r2SCAN+rVV10 run on Hf5N2 (C2/c, no. 15) finished: density = 13.37 g/cm³, energy above competing phases = 23 meV/atom, cohesive energy = 7.35 eV/atom, states at Fermi level = 0.55 per eV per atom
r2SCAN+rVV10 run on CuZn3InS5 (P1, no. 1) finished: volume = 20.0 Å³/atom